Calculated properties

According to HSE06-D3(BJ)//r²SCAN+rVV10, the reaction Zr(C2H5)3* + F* → Zr vacancy + ZrF(C2H5)3(g) at a top Zr atom (originally bonded to 6 F; already out on the surface, 6.4 Å from its lattice site) on fluorinated m-ZrO2(-111) with 18.0 F/nm² (reconstructed surface, 1.33 nm² cell) (remark: not checked against measurements; the last uptake includes an O atom's return to its site; the surface has many rebuilt forms, and lower ones may exist; the surface is metastable, as it has a lower form) has a desorption energy (E_des) of the etch product of 2.57 eV.

At the r²SCAN+rVV10 level, a Xe atom (bonded to Hf of the surface) of reacted XeF2 (split into Xe (on Hf) and 2 × F (on Hf)) on clean m-HfO2(001) (0.95 nm⁻² coverage) (remark: the surface is metastable, as it has a lower form; other products may be lower) shows a distance from adsorbate Xe to the bonded surface Hf atom of 3.47 Å and a perpendicular height above the outermost heavy atom of the adsorbate-free substrate of 2.0 Å.

At the r²SCAN level, indium phosphide (InP) (P63mc) (B4 structure, tensile axis ∥ [0001], uniaxial stress state) shows a bond distance r_In–P (bond with the largest elongation, ε_tensile = 12.5%) of 2.810 Å, a bond distance r_In–P (bond with the largest elongation, ε_tensile = 15%) of 2.895 Å, a bond distance r_In–P (bond with the largest elongation, ε_tensile = 16%) of 2.939 Å, a bond distance r_In–P (bond with the largest elongation, ε_tensile = 17.5%) of 3.001 Å and a bond distance r_In–P (bond with the largest elongation, ε_tensile = 20%) of 3.134 Å.

According to PBEsol on HSE06 geometries, Pt on Al's site in wurtzite AlN (P63mc) (charge -2, spin 1/2, about C1 symmetry) has a net unpaired spin on all aluminum atoms combined of 0.08 electrons, a net unpaired spin on all nitrogen atoms combined of 0.39 electrons and a net unpaired spin on all platinum atoms combined of 0.53 electrons.

According to HSE06, K_i–Al_Si in quartz (SiO2) (P3221) (charge +1, spin 1/2, about C1 symmetry, nucleus: O with 1 Si at 1.63 Å, 1 Al at 1.75 Å and 1 K at 2.87 Å, 2.37 Å from the atom with the most spin) (remark: HSE06, which gave the structure, may spread the hole too far) has an isotropic ¹⁷O HFCC of -34.6 MHz, a ¹⁷O anisotropic HFCC A_aniso (A∥ = A_iso + 2A_aniso) of -58.0 MHz, a ¹⁷O NQCC of 5.75 MHz, an asymmetry parameter η of 0.60, a Voronoi spin population of the atom of 0.350 electrons and a PAW-sphere s spin population of the atom of 0.007 electrons.

At the PBE0-D3(BJ)//ωB97X-D3(BJ) level, an intermediate of the gas-phase ligand exchange IrCl(CO)3 + AlI3 → IrI(CO)3 + AlClI2 (singlet, with both the old and the new bonds, off the path) (remark: not checked against measurements) shows an enthalpy at 298 K with respect to the infinitely separated reactants of -108.5 kJ mol⁻¹.

At the r²SCAN level, a Mn-for-C substitution in cubic NbC (Fm-3m, No. 225) (chemical-potential range limited by precipitation of the pure elements or by vacancies forming spontaneously, without other compounds as competing phases) (remark: not checked against measurements) shows a Mn impurity formation energy in the Nb-rich limit, referenced to bulk Mn of 4.78 eV and a Mn impurity formation energy in the C-rich limit, referenced to bulk Mn of 4.84 eV.

According to r²SCAN, an additional nickel atom in the amorphous Ta2O5 matrix (q = +2 e, averaged over the simulation cells) (remark: not checked against measurements; a learned potential made the glass) has a diffusion barrier for 10 Å of travel starting at the global-minimum site of 1.51 eV.

At the r²SCAN level, a Ga atom (bonded to 4 O; 3.36 Å from the defect) at an O vacancy (charge 0; the missing O was bonded to 3 Ga; nearest metals Ga at 1.4 Å, Ga at 1.6 Å, Ga at 2.8 Å, Ga at 3.2 Å and Ga at 3.4 Å) in amorphous ternary oxide containing indium and gallium in a mole ratio of 1 to 5 (remark: not checked against measurements; a learned potential made the glass; with the core hole its sign may differ) shows an initial-state Ga 1s binding energy relative to the average for gallium in the defect-free film of 0.11 eV and an initial-state Ga 1s core-level shift (CLS) from the same atom's binding energy in the pristine structure of 0.05 eV.

According to HISS, Ag on Al's site in α-Al2O3 (R-3c) (net spin 2 μB at charge 0 and 1 μB at charge -1) has an offset ΔQ of the potential energy curve minima for charge states 0 and -1 of 1.83 amu^½ Å and a largest single-atom relaxation between charge states 0 and -1 of 0.15 Å.

At the r²SCAN+rVV10//rev-vdW-DF2 level, Al/Ru-terminated RuAl(110) with adsorbed Al(C2H5)2 (remark: the same calculation in rev-vdW-DF2 missed its lab check; the slab's lower magnetic state isn't used) shows a formation energy referenced to solid Al and gas-phase CH4 and H2 of 1.00 eV.

At the ωB97X-D3(BJ) level, the product complex of the gas-phase ligand exchange Ir(hfac)(CO)2 + BH3 → IrH(CO)2 + BH2OC(CF3)(CHC(CF3)(O)) (singlet; hfac: hexafluoroacetylacetonate) shows an entropy relative to the separated reactants at 298 K and 1 bar of -177.0 J/(mol K) and a q_Hirshfeld (first reactant fragment) of 0.14 e.

According to r²SCAN ΔSCF on r²SCAN+rVV10 geometries, a surface Mo atom (bonded to O and 10 Mo, and to N of the adsorbate; 0.9 Å below the adsorbate-free surface's top heavy atom) beside the adsorbed product of the step SiH3(NiPr2) → SiH3* + NiPr2* on Mo(110) with one threefold-site O atom per two top-layer Mo atoms (2×1 periodicity) (0.89 nm⁻² coverage) (remark: its lab check passed, but had no case like this; the product may have lower forms) has a Mo 3d5/2 core-level binding energy relative to EF (calibrated against one experimental peak) of 228.24 eV, a Mo 3d5/2 relative binding energy (substrate line set to zero) of 0.34 eV, an initial-state Mo 3d5/2 chemical shift referenced to the substrate signal of 0.45 eV and a final-state relaxation term in BE(Mo 3d5/2) − BE(substrate Mo 3d5/2) of -0.11 eV.

At the PBE0-D3(BJ)//ωB97X-D3(BJ) level, the gas-phase reaction IrCl(CO)3 + HI → IrI(CO)3 + HCl (remark: the same calculation in ωB97M-V missed its lab check on activation energies) shows an activation enthalpy ΔH‡ at 298 K for the singlet pathway from isolated reactants of 2.7 kJ mol⁻¹.

According to r²SCAN+rVV10, a single Cr adatom on graphene has an adatom–C bond length (shortest) at the most stable site of 2.41 Å, an adatom height at the lowest-energy site, relative to the outermost atom of the clean surface of 2.34 Å, a Bader charge in the most favourable adsorption site of 0.34 e and an abs(ms) of the adatom from Hirshfeld partitioning, lowest-energy adsorption site of 5.34 Bohr magnetons.

At the rev-vdW-DF2 level, WCl on the Si-terminated tetragonal WSi2(112) surface at an initial I coverage of 4.8 atoms/nm² (slab cell with a surface area of 1.24 nm²) shows a net QTAIM charge on the adsorbate of 0.03 e, an adsorbate-induced work function change of -0.05 eV and a maximum harmonic vibrational wavenumber of the adsorbate of 334 cm-1.

At the rev-vdW-DF2 level, the band of the rock of CH3 bonded to N (the 3rd highest in wavenumber of 3 such; one mode per cell) at the reacting site before the step NMe2* + H* → HNMe2 (earlier: HNMe2 dissociates at a bond to H) on bare Rh(111) (1.0 nm² cell) (remark: not checked against measurements) shows an IR intensity per cell from the dynamic dipole normal to the surface of 0.0 km/mol.

At the harmonic transition-state theory on RPBE//rev-vdW-DF2 level, the reaction RhF6* → RhF5* + F* on Si-terminated MnP-type RhSi(011) (axes b < a < c) precovered with 7.6 Cl per nm² (1.58 nm² cell) (remark: the layer rearranges into a higher form than its reference, and a lower one may exist; any barrier to entering the layer is left out; may be too fast, as any rise to the separated fragments isn't counted) shows a log10(sr) at 300 °C, with sr the reactive sticking coefficient without blocking by the layer of 0.0.

According to HSE06-D3(BJ)//r²SCAN+rVV10 with a ωB97M-V cluster correction, the reaction O-H* + Zr(NMe2)4 → O-Zr(NMe2)3* + HNMe2 (first ligand exchange) on Si(100)-(2×1) fully terminated by H–Si–Si–OH dimers, all oriented the same way along the row (A_cell = 1.18 nm²) (remark: not checked against measurements) has an adsorption energy E_ads of the reactant (negative = exothermic) of -1.33 eV.

At the r²SCAN+rVV10 level, polar orthorhombic Hf0.5Zr0.5O2 (space group Pca2_1) with 3.12% of the cations replaced by Y and 3.12% by P (zero external stress, one Hf15Zr15YPO64 SQS supercell, one domain, index 1 for the long axis and 3 for the polar axis, pointing along P relative to fluorite) (remark: not checked against measurements) shows an elastic constant C11 of 349 GPa, an elastic constant C22 of 369 GPa, an elastic constant C33 of 363 GPa, an elastic constant C23 of 133 GPa, an elastic constant C13 of 114 GPa and an elastic constant C12 of 138 GPa.

At the HSE06+D3(BJ) level, an S vacancy near the interface of amorphous SiO2 on monolayer MoS2 (monolayer MoS2 side of interface 1, 1.5 Å in, site with 3 Mo neighbours) (remark: one site in one model; one charge is only metastable; this method missed its lab check) shows a vertical level for charge +1 → 0 above the VBM of monolayer MoS2 of 0.16 eV, a lattice relaxation energy following the vertical +1 → 0 transition of 0.22 eV and a total mass-weighted displacement, +1/0 of 2.4 amu^½ Å.

According to B3LYP-D4/C-PCM, the third transition state for Si–N bond breaking in silicon nitride wet etching by aqueous OH⁻ (cluster model Si(OH)3-NHSiH3) (1 further explicit water, etchant at 1 mol/L, associative path; at this point: Si-N breaks and H transfer) has a Si–N(leaving group) distance of 2.176 Å and an imaginary frequency magnitude of 777 cm-1.

At the HSE06 on r²SCAN geometries level, an In atom (bonded to 6 O at 2.12 to 2.32 Å) in amorphous indium gallium zinc oxide with an atomic ratio of In:Ga:Zn = 2:3:1 (defect-free, melt-quenched sample 5) (remark: such values missed their lab check, which had only other elements; a learned potential made the glass) shows a ¹¹⁵In NMR quadrupolar coupling parameter C_Q of 208 MHz.

According to r²SCAN+rVV10, the etch step Cl(g) → Cl (on its neighbour Si), with the surface's Ge-Si parted (the first reaction of Cl• near the Ge-Si dimer bond of (*Si)2(*SiCl)GeCl) on Si0.5Ge0.5(100)-(2×1), with one Cl on each dimer atom (near the site: one Si atom starts bonded to Cl at 2.04, Ge at 2.38, Ge at 2.39, Ge at 2.46 Å, 1.22 nm² cell) (remark: a structure isn't fully relaxed; its electronic state is in doubt; one random arrangement of the alloy; without the halogen atom's spin-orbit coupling) has a ZPE(product) − ZPE(separated reactants) of 0.02 eV.